Calculated properties

Q: What does RPBE//rev-vdW-DF2 give for Ir(PF$_3$)$_4$ on P-precovered Ir(111) (5.0 P/nm²) (lateral cell area: 1.61 nm²) (remark: the same calculation in rev-vdW-DF2 missed its lab check on clean surfaces)?
A: The formation energy ΔE$_f$ with respect to solid iridium and gaseous HF, PH$_3$ and H$_2$ is -4.83 eV.

Q: What does RPBE//rev-vdW-DF2 give for SiH$_3$SiHSiH$_2$ on the mixed cobalt/silicon-terminated CoSi$_2$ (110) surface (remark: the same calculation in rev-vdW-DF2 missed its lab check; some starts fell apart, so it may be short-lived)?
A: The E$_f$ (vs. SiH$_4$(g), H$_2$(g)) is -0.74 eV.

Q: What does HSE06+D3(BJ) give for W_Hf near the interface of monolayer WS$_2$ capped with amorphous HfO$_2$ (2.3 Å into the amorphous HfO2 from interface 1, at a site bonded to 6 O, Fermi level at the VBM of monolayer WS2, against bcc W and hcp Hf) (remark: one site in one model; a hybrid's energy for a metal is a doubtful reference; not checked against measurements)?
A: The formation energy (q = +1) is 3.89 eV and the formation energy (q = 0) is 6.56 eV.

Q: What does HISS give for interstitial H near the interfaces of the ZrO$_2$/SiO$_2$ stack on Si(001) (2.0 Å into the amorphous ZrO2 from interface 3, the second interface of SiO2 with ZrO2, bonded to 1 O at charge +1, bonded to 2 Zr at charge -1, Fermi level at the VBM of Si, against H2 molecules) (remark: one site in one model; not checked against measurements)?
A: The formation energy (q = +1) is -0.30 eV.

Task: estimate the DFT-r2SCAN result for Zn on Al's site near the interface of amorphous Al2O3 on amorphous InGa3Zn2O8 (5.2 Å into the amorphous Al2O3 from interface 1, at a site bonded to 6 O, Fermi level at the VBM of amorphous InGa3Zn2O8, against hcp Zn and fcc Al) (remark: one site in one model; not checked against measurements).
Answer: formation energy (q = 0) 6.14 eV and formation energy (q = -1) 6.93 eV

Q: What does DFT-HSE06 give for an H interstitial near the interface of pseudomorphic In$_{0.5}$Ga$_{0.5}$P with GaAs(001) (0.4 Å into the GaAs from interface 1, bonded to 1 P at charge +1, bonded to 1 Ga at charge -1, Fermi level at the VBM of GaAs, against H2 molecules) (remark: one site in one model; its depth differs with its charge; not checked against measurements)?
A: The formation energy (q = -1) is 2.30 eV.

Q: What does r²SCAN+rVV10//rev-vdW-DF2 give for Ni(tmeda)Cl adsorbed on Al-terminated NiAl(100) (tmeda: tetramethylethylenediamine) (remark: the same calculation in rev-vdW-DF2 missed its lab check)?
A: The formation energy referenced to solid Ni and gas-phase CH$_4$, NH$_3$, HCl and H$_2$ is 2.11 eV.

Task: estimate the rev-vdW-DF2 result for Ta(NH)I3 adsorbed on N-terminated ε-TaN(10-11) (remark: this method missed its lab check; a pose with a barely broken bond is lower; some starts fell apart, so it may be short-lived).
Answer: formation energy ΔE$_f$ with respect to solid tantalum and gaseous HI, NH$_3$ and H$_2$ -6.63 eV

Q: What does HISS give for interstitial O atom in the vicinity of the a-HfO$_2$/a-In$_2$O$_3$ interface (1.0 Å into the amorphous In2O3 from interface 1, bonded to 1 Hf + 2 In at charge +2, bonded to 2 Hf + 2 In at charge -2, Fermi level at the VBM of amorphous In2O3, against O2 molecules) (remark: one site in one model; not converged with the cell's size; not checked against measurements)?
A: The formation energy (q = +1) is -0.51 eV.

Q: What does DFT-HSE06 give for Al-on-Zr substitutional defect near the amorphous ZrO$_2$/amorphous Al$_2$O$_3$ heterointerface (4.7 Å into the amorphous ZrO2 from interface 1, at a site bonded to 6 O, Fermi level at the VBM of amorphous ZrO2, against fcc Al and hcp Zr) (remark: one site in one model; not converged with the cell's size; a hybrid's energy for a metal is a doubtful reference; not checked against measurements)?
A: The formation energy (q = +1) is 3.07 eV.

Q: What does RPBE//rev-vdW-DF2 give for atomic H adsorbed on Al/Rh-terminated RhAl(110) precovered with 15.8 Rh per nm² (1.01 nm² cell) (remark: the same calculation in rev-vdW-DF2 missed its lab check on clean surfaces)?
A: The formation energy E$_f$ with respect to gaseous H$_2$ is -0.47 eV and the change in adsorbate binding energy from the clean surface (positive = weakened, negative = strengthened) is -0.11 eV.

Task: estimate the DFT-r2SCAN result for a Si vacancy near the interface of nitrided SiO2 on the polar faces of 4H-SiC (5.8 Å into the 4H-SiC from interface 1, the Si face, (0001), of 4H-SiC against nitrided SiO2, at a site bonded to 4 C, Fermi level at the VBM of 4H-SiC, against Si) (remark: one site in one model; the defect moves or rebonds away from this site; includes a wider rearrangement of the stack; not checked against measurements).
Answer: formation energy (q = +1) 5.12 eV

Q: What does DFT-HSE06 give for a near-interface V_Ga for SiO$_2$ on polar-face GaN (GaN side of interface 1, 6.0 Å in, Ga-face GaN(0001) in contact with SiO$_2$, bonded to 4 N, E$_F$ at VBM of GaN, against α-Ga) (remark: one site in one model; a hybrid's energy for a metal is a doubtful reference; not checked against measurements)?
A: The formation energy (q = 0) is 7.81 eV and the formation energy (q = -1) is 9.21 eV.

Task: estimate the optB88-vdW//rev-vdW-DF2 result for CHCCHCHC* on Al-terminated Ni$_2$Al$_3$(10-11) (remark: the same calculation in rev-vdW-DF2 missed its lab check).
Answer: E$_f$ (vs. CH$_4$(g), H$_2$(g)) 5.09 eV

Q: What does RPBE//rev-vdW-DF2 give for Ni(Me-amd) adsorbed on Si-terminated NiSi2(111) precovered with 15.6 Ni per nm² (1.15 nm² cell, Me-amd: N,N'-dimethylacetamidinate) (remark: the same calculation in rev-vdW-DF2 missed its lab check on clean surfaces)?
A: The formation energy ΔE$_f$ with respect to solid nickel and gaseous CH$_4$, NH$_3$ and H$_2$ is 5.21 eV and the change in adsorbate binding energy from the clean surface (positive = weakened, negative = strengthened) is 1.20 eV.

Task: estimate the rev-vdW-DF2 result for atomic H adsorbed on Al-terminated Al3Ti(110) precovered with 15.0 F per nm² (1.4 nm² cell) (remark: this method missed its lab check on clean surfaces; the surface itself rearranges; the layer has a lower arrangement that the search missed; may include a further rebuilding of the surface).
Answer: formation energy E$_f$ with respect to gaseous H$_2$ -0.47 eV and change in adsorbate binding energy from the clean surface (positive = weakened, negative = strengthened) -0.32 eV

Task: estimate the r²SCAN+rVV10//rev-vdW-DF2 result for AlH2(N(CH3)3) adsorbed on Al/Ru-terminated RuAl(110) (remark: the same calculation in rev-vdW-DF2 missed its lab check; the slab's lower magnetic state isn't used).
Answer: formation energy ΔE$_f$ with respect to solid aluminum and gaseous CH$_4$, NH$_3$ and H$_2$ -0.92 eV

Q: What does optB88-vdW//rev-vdW-DF2 give for Zr(C2H4)CpCl2 adsorbed on Al-terminated D023-ZrAl3(110) (remark: the same calculation in rev-vdW-DF2 missed its lab check)?
A: The formation energy ΔE$_f$ with respect to solid zirconium and gaseous CH$_4$, HCl and H$_2$ is 1.54 eV.

Q: What does HISS give for oxygen vacancy near the interface of (110)-oriented In$_{0.5}$Ga$_{0.5}$As with Al$_2$O$_3$ (2.5 Å into the amorphous Al2O3 from interface 2, the lower (110) face of In0.5Ga0.5As against Al2O3, at a site bonded to 3 Al, Fermi level at the VBM of In0.5Ga0.5As, against O2 molecules) (remark: one site in one model; not converged with the cell's size; not checked against measurements)?
A: The formation energy (q = +1) is 6.26 eV and the formation energy (q = 0) is 5.78 eV.

Q: What does DFT-r2SCAN give for vacant O site near the boundary between non-crystalline La$_2$O$_3$ and non-crystalline HfO$_2$ (depth 3.5 Å in a-La$_2$O$_3$ from interface 1, site with 4 La bonds, Fermi level at the a-La$_2$O$_3$ valence-band maximum, referenced to O$_2$ molecules) (remark: one site in one model; a lower electronic state wasn't relaxed; includes a wider rearrangement of the stack; not converged with the cell's size; not checked against measurements)?
A: The formation energy (q = 0) is 6.73 eV.

Task: estimate the DFT-HSE06 result for O-site vacancy in 1:2 Sn:Zn amorphous oxide (cation atomic ratio) (mean over sites, Fermi level at the conduction band minimum, against ½O$_2$) (remark: a learned potential made the glass; not checked against measurements; some of its traps are shallow in r2SCAN, and may ionise in a larger cell).
Answer: defect formation energy, q = 0 3.18 eV

Q: What does DD-PBE0 give for Cl on O's site in amorphous InGaZnO4 (cooled at 270 K/ps) (at an O site originally bonded to Zn at 1.87 Å, Zn at 1.98 Å, In at 2.08 Å, In at 2.22 Å, Fermi level at the conduction band minimum, against ½Cl2 and ½O2) (remark: a learned potential made the glass; not checked against measurements; one site in one model; includes a lasting rearrangement of the glass)?
A: The defect formation energy, q = +1 is 1.34 eV.

Q: What does DFT-r2SCAN give for interstitial H near the SiO$_2$/Si$_{0.75}$Ge$_{0.25}$(001) interface, with Si$_{0.75}$Ge$_{0.25}$ strained to match Si (0.6 Å into the amorphous SiO2 from interface 1, bonded to 1 Si at charge +1, bonded to 1 Si at charge -1, Fermi level at the VBM of Si0.75Ge0.25, against H2 molecules) (remark: one site in one model; includes a wider rearrangement of the stack; its rebonding leaves an atom further out short of a bond; not checked against measurements)?
A: The formation energy (q = 0) is 0.19 eV and the formation energy (q = -1) is 0.97 eV.

Task: estimate the rev-vdW-DF2 result for HCO on the (0001) face of ruthenium precovered by 1,3-cyclohexadiene at 1.3 per nm² (1.59 nm² cell, chd: 1,3-cyclohexadiene) (remark: this method missed its lab check on clean surfaces; an adsorbed state may be short-lived; the search may have missed a lower arrangement of the layer).
Answer: formation energy w.r.t. CH$_4$(g) + H$_2$O(g) + H$_2$(g) 1.12 eV